First-principles data

Tl3Ba2NpTe6 (C2/m, monoclinic)
functional: r2SCAN+rVV10
Te 5p PDOS at EF (states/eV/Te atom): 0.60

NbNi4In (Cmcm, orthorhombic)
functional: DFT (r2SCAN)
unscreened intraband plasma energy: 3.15 eV
minimum principal-axis bare plasma energy ħω_p,min: 2.31 eV
lowest plasmon excitation energy: 14.22 eV
percentage of solar radiation absorbed by an opaque slab: 38 %
luminous transmittance of a 10 nm thick film: 12 %
width of the hyperbolic region: 0.00 eV

Rb3Ce3PaTe8 (R-3m, rhombohedral)
functional: r2SCAN+rVV10
me* (DOS): 22 m_e
effective density of states in the conduction band at room temperature: 2.5e+21 cm^-3
gap to the next-higher conduction band in the same spin channel: 0.00 eV
energy of the opposite-spin conduction band minimum above the CBM: 0.25 eV
m*_DOS,h: 13 m_e
Nv at room temperature: 1.1e+21 cm^-3

potassium neodymium tungstate (C2/m, monoclinic)
functional: DFT (r2SCAN)
C44: 26.0 GPa
C55: 48.9 GPa
C66: 53.3 GPa
C15: 12.5 GPa
C25: 6.1 GPa
C35: -0.8 GPa

Tl2Cu5Cm3S8 (Cm, monoclinic)
functional: DFT (r2SCAN)
max. atomic-sphere spin moment ms: 6.62 Bohr magnetons

RbPm2F7 (Cmmm, orthorhombic)
functional: DFT (r2SCAN)
valence-band separation Ev1 − Ev2: 0.00 eV

Mn5Pd4Au (P4/mmm, tetragonal)
functional: DFT (r2SCAN)
density of states at the Fermi level: 0.19 per eV per atom

MnCu6Zn2 (C2/m)
functional: DFT (r2SCAN)
resistivity–mean free path product along the worst axis: 18.0 ×10⁻¹⁶ Ω m²

LaPtSnSi (P21/m, monoclinic)
functional: DFT (r2SCAN)
D_calc: 8.84 g/cc

Y3Ir6P5 (Pmmn, orthorhombic)
functional: DFT (r2SCAN)
mean atoms-in-molecules (AIM) basin volume for Y: 13.8 Å^3
mean atoms-in-molecules (AIM) basin volume for Ir: 18.6 Å^3
mean atoms-in-molecules (AIM) basin volume for P: 15.1 Å^3

Ca3Al2P4 (Pnnm)
functional: DFT (r2SCAN)
pressure derivative of the band gap: -20.7 meV/GPa
calculated change in band gap per unit volumetric strain: 1.09 eV
calculated slope of the minimum direct gap vs. ln(V/V0): 1.09 eV
hydrostatic bulk modulus: 52.5 GPa

GaMoSbO6 (P42nm, tetragonal)
functional: DFT (r2SCAN)
pressure derivative of the band gap: -3.6 meV/GPa
calculated change in band gap per unit volumetric strain: 0.79 eV
calculated slope of the minimum direct gap vs. ln(V/V0): 1.65 eV
logarithmic derivative of the magnetic moment with respect to volume: 0.13
hydrostatic bulk modulus: 221 GPa